Simulation summary

BN (F-43m), Mg on B's site next to Si on B's site, charge 0, atom: Si with 4 N at 1.64 to 1.69 Å, part of the defect; r2SCAN; ground-state partial charge on silicon from Bader analysis: 3.08 e
interstitial Cu at the Σ3 (111)[1-10] symmetric tilt grain boundary in rock-salt TiN, solute coverage of one atom per 0.70 nm²; PBEsol (remark: not checked against measurements); E_seg at the most stable site, relative to a bulk TiN interstitial site (negative = bound): -0.11 eV
monoclinic hafnium oxide (#14), W-vacancy pair (W_Hf–v_Hf), charge -1, spin 1/2, about C1 symmetry, nucleus: W with 7 O at 1.75 to 2.30 Å, part of the defect, 3.67 Å from the atom with the most spin; PBEsol on HSE06 geometries (remark: this charge is never the stable one); net unpaired spin inside the atomic Voronoi polyhedron: 0.000 electrons
gaseous SnFBr, name: bromofluorotin; binary-encounter-Bethe (BEB) theory on G0W0 levels//ωB97X-D3(BJ) (remark: not checked against measurements); electron-impact TICS at 12 eV: 0.568 Å²; electron-impact TICS at 15 eV: 1.97 Å²; electron-impact TICS at 20 eV: 4.24 Å²; electron-impact TICS at 30 eV: 7.03 Å²; electron-impact TICS at 50 eV: 8.99 Å²; electron-impact TICS at 70 eV: 9.25 Å²
GeSe with an amorphous structure, reaction Ge-Ge + HCl → Ge-Cl + H-Ge of one molecule with one Ge-Ge bond, at one 2.5 Å bond picked as typical, with the attacked Ge bonded to 3 Se and 1 Ge, and the leaving Ge to 4 Ge at angles of 82°, 107° and 112° to the bond, with the molecule beside it, before it reacts; r²SCAN+rVV10 (remark: a learned potential made the glass); distance d between the Ge at the site of attack and the leaving Ge: 2.51 Å; distance between the attacked Ge and the Cl of the molecule: 2.99 Å; Cl–H distance (Cl from the molecule, H the transferred atom): 1.34 Å; r(leaving Ge···transferred H): 4.01 Å
WO₃ with an amorphous structure, reaction W-O + HF → W-F + H-O of one molecule with one W-O bond, at one 1.71 Å bond picked for a low transition state, with the attacked W bonded to 5 O, and the leaving O to 1 W; PBE0-D3(BJ) on r²SCAN+rVV10 geometries (remark: a learned potential made the glass; its cells are open ones, with large voids); theoretical gamma-point energy gap of the simulation cell before exposure to the molecule: 4.34 eV; theoretical cell bandgap at the Γ point with the molecule adjacent, prior to reaction: 4.32 eV
Zn on Ru's site in amorphous Ru80P20, mean over sites; RPBE on r²SCAN geometries (remark: not checked against measurements; a learned potential made the glass); site-substitution energy against elemental bulk Zn and Ru: -0.11 eV
GaN (gallium nitride), Cd replacing Ga (Cd_Ga), charge 0, spin 1/2, about Cs symmetry, nucleus: Cd with 4 N at 2.14 to 2.26 Å, part of the defect, 2.26 Å from the atom with the most spin; PBEsol on HSE06 geometries; net unpaired spin inside the atomic Voronoi polyhedron: 0.033 electrons
hexagonal 2H-MoTe₂ (P63/mmc) with Te sites 1% occupied by I (2.6×10²⁰ dopants/cm³), bulk layered compound, periodic impurities in the neutral charge state, lattice vectors from r2SCAN+rVV10 before doping, SOC off; TASK on r²SCAN+rVV10 geometries (remark: not checked against measurements); change in VBM energy due to doping, with the host atom cores as reference: -0.010 eV; spectral weight retained by the valence band edge: 99 %; percentage contribution of iodine to the valence band maximum (VBM): 0.1 %; VBM spin splitting (minority − majority): 0.011 eV; energy shift of the bottom of the conduction band on doping, with the cores of the host atoms lined up: -0.027 eV; unfolded spectral weight of the conduction band minimum: 93 %
acid hydrolysis of the Si–O bond in the SiGe cluster model SiH₂(GeH₃)-OH by aqueous H₃O⁺, microsolvated by 3 extra waters, 1 mol/L etchant, associative route; PBE0-D3(BJ)/SMD//B3LYP-D4 (remark: this method missed its lab check; the change with temperature is unreliable; probably too high, as the hydronium must stay beside the bond); per-bond log10 TST rate (rate in s⁻¹) for 1 M etchant at T = 80 °C: 4.3; per-bond log10 TST rate (rate in s⁻¹) for 1 M etchant at T = 160 °C: 4.4
alpha-Al2O3 (R-3c), Tc on Al's site, charge +1, spin 3/2, about C3 symmetry, nucleus: Al with 6 O at 1.84 to 1.99 Å, 3.56 Å from the atom with the most spin, mean of 3 alike; DD-PBE0 on HSE06 geometries; ²⁷Al nuclear quadrupole coupling constant (NQCC): 2.76 MHz; net unpaired spin inside the atomic Voronoi polyhedron: 0.004 electrons
reaction Ru(C6H6)(chd)* → Ru(cyclo[CCHCHCHCHCH])(chd)* + H* on Al-terminated RuAl(100) precovered with 1.2 chd per nm², 1.61 nm² cell, chd: 1,3-cyclohexadiene; rev-vdW-DF2 (remark: this method missed its lab check on clean surfaces' barriers; the barrier may be too low, as DFT didn't follow the whole path); reaction barrier measured from the adsorbed reactant: 0.70 eV; TS energy shift, covered minus clean surface, gas-referenced: -0.11 eV
bare wurtzite ZnO(10-10), ordered monolayer of the phosphonic acid C6H2F5O3P (R-PO(OH)2 → RPO3H* + H*, R = pentafluorophenyl, H* on a surface anion), 2.98 molecules per nm², 1 per cell; rev-vdW-DF2 (remark: this kind of calculation missed its lab check; such changes were mostly too negative); coating-induced vacuum level shift without band bending: 0.92 eV
p(2×2)-reconstructed clean Si(100) with buckled dimers, one impact of a neutral 50 eV Xe atom, normal incidence, impact line 1.79 Å from a top Si atom and 0.84 Å from another Si atom 1.4 Å below the top, slab at 0 K, at peak force on the projectile; r2SCAN (remark: not checked against measurements; one trajectory, not a mean); E_pot relative to the resting slab plus the isolated projectile: 10.98 eV
step Co(CH₃N(CH₃)CH₂CHN(CH₃)CH₃)* → Co* + CH₃N(CH₃)CH₂CHN(CH₃)CH₃* on the (110) face of CoSi₂, Co/Si-terminated; r²SCAN+rVV10//rev-vdW-DF2 (remark: the same calculation in rev-vdW-DF2 missed its lab check); reaction barrier measured from the adsorbed reactant: 0.41 eV
protonolysis reaction PtF₆(g) + HBr(g) → PtBrF₅(g) + HF(g); ωB97M-V//ωB97X-D3(BJ) (remark: this method missed its lab check on activation energies; strong spin-orbit coupling is left out); enthalpy of the transition state at 298 K relative to the separated reactants for step 2 of 2 on the triplet pathway: -93.6 kJ mol⁻¹
ZrO₂ in the antipolar Pbca structure, dual-substituted on the cation sublattice with 6.25% Y and 6.25% Nb, in-plane lattice fixed to the polar phase's (001) plane at +2% biaxial strain, most stable orientation of this phase, one Zr₂₈Y₂Nb₂O₆₄ special quasirandom structure; r²SCAN+rVV10; effective CN of Y: 6.9; mean bond distance of Y to its bonded neighbours: 2.284 Å; effective CN of Zr: 6.7; mean bond distance of Zr to its bonded neighbours: 2.162 Å; effective CN of Nb: 6.6; mean bond distance of Nb to its bonded neighbours: 2.062 Å
Si₃H₈* → SiH₃SiH₂* + SiH₃* step on Si-terminated TaSi₂(101̄2) already holding 3.9 N(CH₃)₂* per nm², 1.53 nm² of surface per periodic cell; r²SCAN+rVV10//rev-vdW-DF2 (remark: not checked against measurements; an adsorbed state may be short-lived; it may split as it lands; the surface itself rearranges; the layer rearranges into a higher form than its reference, and a lower one may exist); reaction energy E_rxn, non-interacting separate adsorbates: -1.24 eV
Ru interstitial in a-Y₂O₃, q = +2, midgap Fermi level, mean over the most stable site in each supercell; r2SCAN (remark: not checked against measurements; a learned potential made the glass; the glass settled further in some cells); insertion energy relative to bulk Ru: 2.30 eV; solution energy relative to an isolated Ru atom: -3.97 eV
alpha-cristobalite SiO₂ (101) surface carrying 4.9 × 10¹⁴ single silanols/cm², band of the bend of OH bonded to Hf and Si (one mode per cell) at the reacting site after the step Hf-O-H* + Hf(NMe2)4 → Hf-O-Hf(NMe2)3* + HNMe2 (earlier: HfCl4 binds at O-H and loses Cl as HCl, then H2O replaces the grafted group's Cl with OH, releasing HCl (three times)), cell covering 1.6 square nanometres; rev-vdW-DF2 (remark: not checked against measurements; the product may have lower forms); IR intensity per cell with the field normal to the surface: 0.2 km/mol
In-Ga-O in the amorphous phase (In:Ga at. ratio 1:5), O atom (neighbours Ga at 1.81 Å (which has 4 O), Ga at 1.86 Å (4 O), Ga at 1.93 Å (5 O)), quenched, defect-free, sample ID 5; r²SCAN ΔSCF (remark: not checked against measurements; a learned potential made the glass); E_B(O 1s) − ⟨E_B(O 1s, defect-free film)⟩: 0.03 eV
third transition state in the aqueous cleavage of the Si-P bond of Si(OH)3-PH2 (a cluster model of phosphorus-doped silicon) by OH⁻, 3 further explicit waters, etchant at 1 mol/L, associative path; at this point: H transfer; ωB97M-V/SMD//B3LYP-D4; net atomic charge of the silicon centre from intrinsic atomic orbitals: 1.92 e; net atomic charge of the leaving P from IAO population analysis: -0.50 e
p(2×1)-O/Mo(110) (0.5 ML, threefold hollow), surface O atom (bonded to 3 Mo, and to Hf of the adsorbate; 0.2 Å above the adsorbate-free surface's top heavy atom; one of 2 alike) beside reacted Hf(OtBu)4 (split into C12H27HfO3 (on O) and C4H9O (on Mo)), areal coverage of 0.55 per square nanometer; r²SCAN+rVV10 (remark: other products may be lower); minimum O–Mo bond length: 2.07 Å; longest O–Mo bond length: 2.19 Å; oxygen–hafnium bond distance to the adsorbate: 2.35 Å
W interstitial in a-Si₃N₄, q = 0, average of the lowest-energy sites of the cells; DD-PBE0 on r²SCAN geometries (remark: not checked against measurements; a learned potential made the glass; the guest binds to a flaw of the glass in some cells; the glass settled further in some cells); solution energy relative to an isolated W atom: -4.53 eV
single nickel adatom on rhodium (111) subjected to 1.5% in-plane biaxial compression; RPBE (remark: the same calculation in r2SCAN+rVV10 missed its lab check on metal adatoms; functionals disagree on its spin); energy of adsorption from the free atom (negative for stable adsorption): -3.202 eV
Zr interstitial in a-HfO₂, in charge state +4, mean value across supercells; r2SCAN (remark: a learned potential made the glass); Bader charge of zirconium (Zr) at the beginning of the diffusion hop: 2.66 e; total spin magnetic moment at the initial NEB endpoint: 0.0 μ_B; first-neighbor distance of Zr at the starting point of the migration path: 2.01 Å; strain energy of the glass in the initial state of migration: 8.00 eV
additional F atom in a-Ta₅₀N₃₂O₁₈, in one cell, at the most stable site, with nearby atoms Ta 2.09, Ta 2.12, Ta 2.23, O 2.40 Å away, without zero-point energy; PBEsol on rescaled r²SCAN geometries (remark: not checked against measurements; a learned potential made the glass); solution energy per atom at the most stable site relative to F₂ gas: -3.74 eV
TiSi₂ (titanium disilicide) (#63), Mg replacing Ti (Mg_Ti), chemical-potential range limited by precipitation of the pure elements or by vacancies forming spontaneously, without other compounds as competing phases; r2SCAN (remark: not checked against measurements); Mg impurity formation energy in the Ti-rich limit, referenced to bulk Mg: 2.76 eV; Mg impurity formation energy in the Si-rich limit, referenced to bulk Mg: 1.35 eV
amorphous multicomponent oxide with In, Ga and Zn cations in a mole ratio of 2:1:1, Ga atom (bonded to 4 O; 2.68 Å from the defect) at interstitial H (charge +1; as a hydroxyl; nearest metals Zn at 2.5 Å, In at 2.5 Å, Ga at 2.7 Å, In at 2.7 Å and In at 2.9 Å); r2SCAN (remark: such values missed their lab check; a learned potential made the glass; includes a lasting rearrangement of the glass); quadrupole interaction constant C_Q of the ⁷¹Ga nucleus: 16.6 MHz; electric-field-gradient (EFG) asymmetry η: 0.08
the aqueous oxidation of the Ge-H bond of GeH3-H by H2SO5, 3 further explicit waters, etchant at 1 mol/L, its parts already together, one-step oxidation; PBE0-D3(BJ)/SMD//B3LYP-D4 (remark: this method missed its lab check); Gibbs energy change ΔG for forming the prereaction complex from the separated reactants at 25 °C: 26.6 kJ mol⁻¹; Gibbs energy of the transition state relative to the separated reactants (Ge-O forms, H-O forms, Ge-H breaks, O-O breaks and H transfer, 25 °C): 96.9 kJ mol⁻¹; ΔG_PC relative to isolated reactants (T = 25 °C): -368.2 kJ mol⁻¹
amorphous In-Ga-Zn oxide (In:Ga:Zn = 2:1:2), O atom (bonded to 1 In, 1 Ga and 1 Zn; 3.05 Å from the defect) at interstitial H (charge -1; as a hydroxyl; nearest metals Zn at 2.4 Å, In at 2.5 Å, Zn at 2.6 Å, Zn at 3.0 Å and In at 3.0 Å); HSE06 on r²SCAN geometries (remark: such values missed their lab check; a learned potential made the glass; it may ionize in a larger cell; metals trap two of the electrons, and in HSE06 such forms are almost never as stable as charge +1; includes a lasting rearrangement of the glass); C_Q(¹⁷O): 5.34 MHz
CaF2 (Fm-3m), Ge migration by the interstitial mechanism, path: the lowest for long-range travel, charge +2; PBEsol (remark: depends on the cell's size; not checked against measurements); lowest eigenvalue of the saddle-point elastic dipole tensor relative to the orientation-averaged ground state (positive for lattice expansion): 2.2 eV; intermediate principal value of the saddle-point elastic dipole tensor relative to the orientation-averaged ground state (positive = expansive): 11.5 eV; largest eigenvalue of ΔP_ij = P_ij(saddle) − ⟨P_ij(ground state)⟩ averaged over orientations (positive for lattice expansion): 13.8 eV